DFT results

InGaZnO₄ with an amorphous structure, O atom (bonded to 1 In, 1 Ga and 1 Zn; 2.82 Å from the defect) at an O vacancy (charge +2; the missing O was bonded to 2 Ga and 1 Zn; nearest metals Zn at 1.8 Å, Ga at 2.2 Å, Ga at 2.3 Å, Zn at 2.9 Å and Zn at 3.4 Å) | r2SCAN meta-GGA (remark: such values missed their lab check; a learned potential made the glass) | ¹⁷O NMR quadrupolar coupling parameter C_Q 4.25 MHz | electric field gradient asymmetry parameter 0.24
solid Zn(C9H16NO2)2 (C9H16NO2 has SMILES COCCCN=C(C)C=C(C)[O-]), molecular crystal, space group P2/c, 2 formula units per primitive cell | PBE0-D4//rev-vdW-DF2 (remark: the same calculation in rev-vdW-DF2 missed its lab check on differences between like compounds; melting and decomposition are ignored; this method overstates metal-organics' vapor pressures, on average over tenfold; a very soft mode may overstate the entropy and pressure) | log10 of the vapor pressure in Pa at 25 °C -2.1 | log10 of the vapor pressure in Pa at 125 °C 3.9 | log10 of the vapor pressure in Pa at 175 °C 5.9 | log10 of the vapor pressure in Pa at 225 °C 7.5 | temperature giving 1 Torr saturation vapor pressure over the solid 362 K
clean (0001) surface of cobalt, reaction HfCp(OMe)3 → Hf(OMe)3* + C5H5* (HfCp(OMe)3 = (cyclopentadienyl)trimethoxohafnium), 0.84 nm² cell | rev-vdW-DF2//r2SCAN+rVV10 (remark: not checked against measurements) | energy of the adsorbed products relative to the separated reactants, with surface annealing -2.45 eV
gas-phase reaction Ta(NEt)(NH2)3 → Ta(NEt)(NH2)2 + NH2 | PBE0-D3(BJ) | interatomic distance from tantalum to the nitrogen atom of the leaving ligand in the reactant 1.991 Å | Σ(Wiberg-Mayer bond orders) to the leaving ligand 0.99 | relaxed force constant of the bond that breaks 342 N/m | net Bader charge on the leaving group in the reactant -0.58 e | vertical bond dissociation energy, electronic energy only 457 kJ mol⁻¹
ruthenium (Ru) (Fm3̄m), Ta on Ru's site at the intrinsic stacking fault on (111), relative to its site in the bulk | RPBE on rescaled r2SCAN geometries (VASP) (remark: not checked against measurements) | site energy at 1.1 Å from the fault center (hexagonal stacking) 0.205 eV | E_seg (cubic stacking, 3.2 Å from the fault midplane) 0.048 eV | E_seg (cubic stacking, 5.4 Å from the fault midplane) -0.044 eV
reaction Cu(P(CH3)3)(acac)* → Cu(P(CH3)3)* + acac* on Cu(111), acac: acetylacetonate | harmonic transition-state theory on RPBE//rev-vdW-DF2 (remark: the reactant is unbound in this method, so this means little) | lg(k_fwd/s⁻¹) at 200 °C 9.0 | lg(k_fwd/s⁻¹) at 300 °C 9.7 | lg(k_fwd/s⁻¹) at 400 °C 10.2
phosphorus–arsenic neutral-atom pair in isolation, lowest electronic state found, head-on collision, by centre-of-mass energy | scalar-relativistic Hartree-Fock (remark: not checked against measurements) | minimum internuclear distance at a collision energy of 1 eV 1.692 Å | minimum internuclear distance at a collision energy of 3 eV 1.610 Å | minimum internuclear distance at a collision energy of 10 eV 1.452 Å | minimum internuclear distance at a collision energy of 30 eV 1.244 Å | minimum internuclear distance at a collision energy of 100 eV 0.958 Å | minimum internuclear distance at a collision energy of 300 eV 0.714 Å
the aqueous cleavage of the Si-O bond of Si(CH3)(OH)2-OSiH3 (a cluster model of a low-k organosilicate) by HF2⁻ with NH4⁺, 3 further explicit waters, etchant at 1 mol/L, its parts already together, associative path | ωB97M-V/SMD//B3LYP-D4 (remark: this method missed its lab check) | contribution of the gas-phase electronic energy to Δ‡G at T = 25 °C -22.9 kJ mol⁻¹ | continuum solvation contribution to the Gibbs energy of activation at 25 °C 17.0 kJ mol⁻¹ | ZPE part of the Gibbs barrier (25 °C) 19.4 kJ mol⁻¹ | finite-temperature enthalpy correction to the Gibbs free energy barrier (without ZPVE) at 25 °C -7.1 kJ mol⁻¹ | entropic barrier −TΔS‡ at 25 °C 66.8 kJ mol⁻¹
a-InGaZnO (In:Ga:Zn = 10:1:1), In atom (bonded to 6 O at 2.14 to 2.36 Å), defect-free, quenched sample 3 | r2SCAN meta-GGA (remark: such values missed their lab check, which had only other elements; a learned potential made the glass) | C_Q(¹¹⁵In) -155 MHz | electric field gradient asymmetry parameter 0.60
yttrium copper silicide YCu₂Si₂ (I4/mmm), (101) top surface, current in that plane and perpendicular to [010], single crystal with fully diffuse surfaces | r2SCAN + a Boltzmann size-effect model (remark: not checked against measurements; its bulk resistivity comes from a calculation that missed its lab check) | line resistivity at 295 K (5 nm CD, aspect ratio 1) 36.5 μΩ·cm | line resistivity at 295 K (10 nm CD, aspect ratio 1) 23.2 μΩ·cm | line resistivity at 295 K (20 nm CD, aspect ratio 1) 16.4 μΩ·cm
reaction CH₂ClBr(g) → CHClBr(g) + H(g) | CCSD(T)//ωB97X-D3(BJ) (remark: not checked against measurements) | dissociation energy at 0 K 4.10 eV
otherwise clean Si(001)-2×1, calculated in a cell of four dimers, reaction H* + H* → H2(g) (recombinative desorption) at the two atoms of one dimer (Si-H and Si-H), 1.18 nm² cell | rev-vdW-DF2//r2SCAN+rVV10 (remark: not checked against measurements) | E_rxn to fully separated products 1.83 eV | reaction energy ΔE before by-product desorption, products adsorbed 1.76 eV | desorption energy E_des (gaseous product) 0.07 eV
(100) facet of δ-Ni₂Si (b < a < c setting), Ni-terminated, with adsorbed CO, 1.05 nm² cell | rev-vdW-DF2 (remark: not checked against measurements; at best metastable in rev-vdW-DF2; a forced packing, past saturation) | mean adsorption energy per adsorbate at 15.3 per nm² (negative values mean binding) -0.62 eV
the gas-phase dissociation HfCl3(NMe2) → HfCl3 + NMe2 | PBE0-D3(BJ)//ωB97X-D3(BJ) (remark: not checked against measurements) | dissociation energy at 0 K 4.10 eV
the reaction Al(CH3)2Cl* → Al(CH3)2* + Cl* on Al-terminated θ-CuAl2(001) precovered with 15.7 Al per nm², 1.46 nm² cell | rev-vdW-DF2 (remark: this method missed its lab check on clean surfaces' barriers; the surface itself rearranges) | energy barrier for the surface reaction from the adsorbed initial state 0.27 eV | activation energy of the reverse reaction from the separately adsorbed products 0.16 eV | apparent activation barrier, referenced to the gas-phase reactant -0.92 eV | TS energy shift, covered minus clean surface, gas-referenced 0.00 eV
a-SiO₂ with a surface OH coverage of 4.1 per nm², reaction O-H* + WF6 → O-WF5* + HF at a full inhibitor layer of bis(dimethylamino)dimethylsilane (bound by SiMe2(NMe2)2 + H* → SiC4H12N* + C2H7N; 2.1 per nm²), 1.45 nm² cell, gas at 10 Pa | transition-state theory on HSE06-D3(BJ)//r2SCAN+rVV10 (remark: not checked against measurements; one patch of a glass that a learned potential made; the slab has a lower form; with estimated vibrations) | Ea(from adsorbed state, 400 °C) in the Arrhenius rate law 1.30 eV | log k (base 10, k in s⁻¹) for the surface reaction from the adsorbed state at 400 °C 0.8 | log10 of the reverse rate constant in s⁻¹ at 400 °C 7.5 | log10 of the reaction probability at 400 °C -12.3
calcium palladium arsenide CaPd₂As₂ (I4/mmm), r2SCAN structure | r2SCAN + SOC + Boltzmann transport with a constant mean free path (remark: the same calculation in r2SCAN missed its lab check) | apparent carrier concentration from the magnitude of the mean Hall coefficient at 295 K 15.1 ×10²² cm⁻³ | 295 K Hall mobility per nm of MFP 0.288 cm²/Vs
freestanding (110)-oriented Hf₀.₅Zr₀.₅O₂ thin film 8 cation layers thick, cut from the ferroelectric orthorhombic Pca2_1 phase, polar axis c, Hf and Zr in alternate planes, with 3 HCl taken up on each face per 37 Å² cell | one-shot HSE06 on r2SCAN+rVV10 orbitals and geometries (remark: this method missed its lab check; sensitive to the arrangement of H; the k-mesh can miss a band edge) | average bulk-referenced IP of the two surfaces 9.43 eV
gaseous GaCl(NH2)2 | PBE0-D3(BJ) | permanent electric dipole moment 2.93 D | highest occupied molecular orbital (HOMO) energy -7.42 eV | calculated E_gap (HOMO-LUMO) 6.54 eV | ZPVE 136.9 kJ mol⁻¹ | standard-state entropy at 298 K 346 J/(mol K) | calculated harmonic wavenumber of the strongest IR absorption band 289 cm⁻¹
Ga-substituted W(100) (one host atom replaced in the top layer) | r2SCAN+rVV10 on rescaled rev-vdW-DF2 geometries (remark: the same calculation in rev-vdW-DF2 missed its lab check on pure metals) | reaction energy of Ga-for-W substitution by GaH₃ gas, with 3/2 H₂(g) and solid W as by-products -2.92 eV | segregation energy relative to the equivalent site 4.6 Å below the surface (negative if this site is favored) -2.43 eV
adsorbate-free β-Si₃N₄(0001), surface Si atom (bonded to 3 N, and to O of the adsorbate; 0.2 Å below the adsorbate-free surface's top heavy atom; one of 2 alike) beside reacted acetylacetone (enol) (split into C5H7O2 (on N and Si) and H (on N)), coverage 0.67 per nm² | r2SCAN on r2SCAN+rVV10 geometries (remark: the surface is metastable, as it has a lower form; other products may be lower) | Bader effective charge of silicon in the ground state 3.12 e | q_Bader(Si) with the core hole (hole charge included) 3.14 e | difference between the highest and lowest initial-state Si 2p3/2 shifts of like atoms 0.09 eV
cubic indium arsenide (F4̄3m), chromium at an interstitial site | DD-RSH-CAM (remark: a lower state may be missing; a further charge may be stable; this method missed its lab check) | lowest stable defect charge state 0.00 e
beryllium–yttrium neutral-atom pair in isolation, lowest electronic state found, the interaction energy over the bare nuclei's repulsion | scalar-relativistic r2SCAN (remark: not checked against measurements) | V(r)/[Z₁Z₂e²/(4πε₀r)] at a separation of 0.8 Å 0.0326 | V(r)/[Z₁Z₂e²/(4πε₀r)] at a separation of 0.9 Å 0.0239 | V(r)/[Z₁Z₂e²/(4πε₀r)] at a separation of 1 Å 0.0172 | V(r)/[Z₁Z₂e²/(4πε₀r)] at a separation of 1.1 Å 0.0123 | V(r)/[Z₁Z₂e²/(4πε₀r)] at a separation of 1.2 Å 0.00888 | V(r)/[Z₁Z₂e²/(4πε₀r)] at a separation of 1.3 Å 0.00651
ZnO (space group P63mc) doped with 2.6×10²¹ cm⁻³ Mo (6.25% of the Zn sublattice), periodic array of neutral dopants, at the undoped r2SCAN lattice, no spin-orbit coupling | TASK on r2SCAN geometries (remark: not checked against measurements; dopant states pin the Fermi level, so the carrier count is an estimate) | calculated VBM-referenced mean energy of the in-gap impurity band (IB) for majority spin 1.79 eV | calculated E_min − E_VBM for the majority-spin impurity band in the gap 1.70 eV | calculated in-gap IB maximum, E_max − Ev (majority spin) 1.90 eV | fractional occupancy f of the majority-spin impurity band within the gap 100 % | Mo character of the majority-spin in-gap impurity band 75 % | projection of the spin-up (majority) in-gap impurity band onto the atoms adjacent to Mo 16 %
dissociation of adsorbed CH₂OH to adsorbed CH₂ and OH on N-terminated ε-TaN(101̄1) | r2SCAN+rVV10//rev-vdW-DF2 (remark: not checked against measurements) | reaction energy with each species adsorbed separately -2.26 eV
3C-SiC (F-43m), Ti on C's site, charge +2, Ti relaxed off the site, like an interstitial beside a vacancy, no free-carrier scattering, 1e20 defects/cm³ | HSE06 (partly with r2SCAN force constants) + T-matrix and Boltzmann transport (remark: the same calculation in r2SCAN missed its lab check on dopants that give free carriers; the defect's scattering is probably a little low; from a small supercell, whose images affect the defect strongly) | mean phonon-defect scattering rate τ⁻¹ at 2 THz from the force-constant perturbation VK alone 0.40 ns⁻¹ | mean phonon-defect scattering rate τ⁻¹ at 3 THz from the force-constant perturbation VK alone 2.5 ns⁻¹ | mean phonon-defect scattering rate τ⁻¹ at 4 THz from the force-constant perturbation VK alone 11 ns⁻¹ | mean phonon-defect scattering rate τ⁻¹ at 6 THz from the force-constant perturbation VK alone 180 ns⁻¹ | mean phonon-defect scattering rate τ⁻¹ at 8 THz from the force-constant perturbation VK alone 230 ns⁻¹ | mean phonon-defect scattering rate τ⁻¹ at 12 THz from the force-constant perturbation VK alone 210 ns⁻¹
magnesium aluminate (MgAl₂O₄) (Fd3̄m), (100) face, spinel structure, 16.2 Å slab, relaxed in the 1×1 cell, a corrugated cut whose sides interlock by 0.22 Å, with O outermost on both sides, for the O atom 0.29 Å below the outermost atom | r2SCAN meta-GGA (remark: the slab may have begun to change phase, so it may depend on the thickness) | outward relaxation relative to the bulk-terminated position -0.31 Å | magnitude of the lateral shift from the unrelaxed bulk position 0.69 Å | partial charge from Bader analysis -1.65 e | nearest O–Al separation 1.726 Å
the reaction SiBr2CH3* → SiBrCH3* + Br* on Si-terminated HfSi(210) (axes b < c < a) | optB88-vdW//rev-vdW-DF2 (remark: not checked against measurements) | reaction energy with each species adsorbed separately -0.20 eV
gas-phase dissociative electron attachment e⁻ + HfCl(OMe)2 → HfCl(OMe)⁻ + OCH3 | r2SCAN-D4//ωB97X-D3(BJ) (remark: not checked against measurements) | 0 K thermochemical threshold energy 4.39 eV
amorphous In-Zn oxide (In:Zn = 1:3), O atom (bonded to 1 In and 3 Zn; 2.64 Å from the defect) at interstitial H (charge -1; as H on metal; nearest metals Zn at 1.7 Å, Zn at 1.7 Å, Zn at 2.6 Å, In at 3.0 Å and Zn at 3.1 Å) | LAK on r2SCAN geometries (remark: such values missed their lab check; a learned potential made the glass; usually not the lowest form at this charge; includes a lasting rearrangement of the glass) | ¹⁷O NMR quadrupolar coupling parameter C_Q 3.15 MHz
tantalum pentoxide (Ta₂O₅) (C2/m) | rev-vdW-DF2 (remark: not checked against measurements; has imaginary modes) | harmonic formation enthalpy at 298 K relative to solid Ta and gaseous O₂ at 1 bar -2.950 eV atom⁻¹
pristine m-HfO₂(1̄11), ordered monolayer of the amine C6H7N (R-NH2 → RNH2*, R = phenyl), 4.58 molecules per nm², 2 per cell | rev-vdW-DF2 (remark: this kind of calculation missed its lab check; such changes were mostly too negative; protons moved, so the layer isn't quite the equation's product) | work function change upon coating (vacuum level shift, no band bending) -1.24 eV